## quartz (silicon dioxide) (P3221), complex of B on the Si site and B on the Si site, charge -1, spin 1/2, about C1 symmetry, nucleus: B with 4 O at 1.42 to 1.61 Å, part of the defect, 1.61 Å from the atom with the most spin
DD-PBE0 on HSE06 geometries results
isotropic ¹¹B hyperfine coupling a: -14.7 MHz
axial ¹¹B hyperfine coupling b (A∥ = a + 2b): 3.23 MHz
quadrupole coupling eQVzz/h of ¹¹B: 1.44 MHz
net spin on the atom (in its Voronoi cell): -0.011 electrons

## h-BN (P63/mmc), C on B's site, at the measured lattice, charge 0, spin 1/2, about C3v symmetry, nucleus: B with 3 N at 1.44 to 1.45 Å, 3.54 Å from the atom with the most spin, mean of 3 alike
r²SCAN on HSE06 geometries results
remark: in a test radical the isotropic part was over 25% off the all-electron value
isotropic ¹¹B hyperfine coupling a: 0.10 MHz
axial ¹¹B hyperfine coupling b (A∥ = a + 2b): 0.52 MHz

## diamond (carbon), B-vacancy complex, charge -1, spin 1, about C3v symmetry, nucleus: B with 3 C at 1.57 Å, part of the defect, 2.58 Å from the atom with the most spin
HSE06 results
remark: in a test radical the isotropic part was over 25% off the all-electron value
isotropic ¹¹B hyperfine coupling a: -11.9 MHz
axial ¹¹B hyperfine coupling b (A∥ = a + 2b): -1.98 MHz

## monoclinic HfO2 (P21/c), interstitial B, charge +2, spin 1/2, about C1 symmetry, nucleus: B with 3 O at 1.44 to 1.48 Å and 3 Hf at 2.60 to 2.71 Å, part of the defect and with the most spin
PBEsol on HSE06 geometries results
remark: this charge is never the stable one
isotropic ¹¹B hyperfine coupling a: 251 MHz
axial ¹¹B hyperfine coupling b (A∥ = a + 2b): 26.1 MHz
net spin on the atom (in its Voronoi cell): 0.442 electrons

## c-silicon, complex of interstitial Si and substitutional B, charge 0, spin 1/2, about Cs symmetry, nucleus: B with 4 Si at 1.98 to 2.14 Å, part of the defect and with the most spin
r²SCAN on HSE06 geometries results
remark: this charge is never the stable one; in a test radical the isotropic part was over 25% off the all-electron value
isotropic ¹¹B hyperfine coupling a: 67.4 MHz
axial ¹¹B hyperfine coupling b (A∥ = a + 2b): 22.2 MHz

## 4H-silicon carbide (P63mc), complex of B on the Si site and B on the C site, 4H polytype, charge -1, spin 1/2, on the hexagonal site of Si and the quasi-cubic site of C, about Cs symmetry, nucleus: B with 3 C at 1.69 to 1.70 Å, part of the defect, 2.05 Å from the atom with the most spin
r²SCAN on HSE06 geometries results
remark: in a test radical the isotropic part was over 25% off the all-electron value
isotropic ¹¹B hyperfine coupling a: 22.9 MHz
axial ¹¹B hyperfine coupling b (A∥ = a + 2b): 17.7 MHz

## wurtzite gallium(III) nitride (P63mc), complex of B on the Ga site and B on the Ga site, charge +1, spin 1/2, about C1 symmetry, nucleus: B with 4 N at 1.60 to 1.66 Å, part of the defect, 1.6 Å from the atom with the most spin
DD-PBE0 on HSE06 geometries results
isotropic ¹¹B hyperfine coupling a: -21.6 MHz
axial ¹¹B hyperfine coupling b (A∥ = a + 2b): 2.69 MHz
quadrupole coupling eQVzz/h of ¹¹B: -0.26 MHz
net spin on the atom (in its Voronoi cell): -0.011 electrons

## Si2N2O (Cmc21), B on Si's site next to a vacancy of O, charge 0, spin 1/2, about C1 symmetry, nucleus: B with 3 N at 1.47 to 1.48 Å, part of the defect, 3.75 Å from the atom with the most spin
HSE06 results
remark: in a test radical the isotropic part was over 25% off the all-electron value
isotropic ¹¹B hyperfine coupling a: -0.29 MHz
axial ¹¹B hyperfine coupling b (A∥ = a + 2b): 0.68 MHz

## zinc-blende SiGe (F-43m), B on Si's site next to a vacancy of Si, an ordered alloy, charge 0, spin 1/2, about Cs symmetry, nucleus: B with 4 Ge at 2.07 to 2.18 Å, part of the defect, 6.01 Å from the atom with the most spin
HSE06 results
remark: in a test radical the isotropic part was over 25% off the all-electron value
isotropic ¹¹B hyperfine coupling a: 0.90 MHz
axial ¹¹B hyperfine coupling b (A∥ = a + 2b): 0.50 MHz

## β-silicon nitride, complex of O on the N site and B on the Si site, charge -1, spin 1/2, on the N site with 3 Si at a mean 1.74 Å, about C1 symmetry, nucleus: B with 3 N at 1.52 to 1.55 Å and 1 Si at 2.27 Å, part of the defect and with the most spin
DD-PBE0 on HSE06 geometries results
remark: this charge is never the stable one
isotropic ¹¹B hyperfine coupling a: 78.6 MHz
axial ¹¹B hyperfine coupling b (A∥ = a + 2b): 37.2 MHz
quadrupole coupling eQVzz/h of ¹¹B: 0.25 MHz
net spin on the atom (in its Voronoi cell): 0.496 electrons